DFT results

DFT-PBEsol predicts that Na₂TeO₄ (I4/mmm, no. 139) has a calculated smallest direct gap of 1.867 eV.

DFT (LDA) gives Al₄CaAs₄Se (R3m, no. 160) (remark: doubtful) a mean electron mass of 0.13 m_e.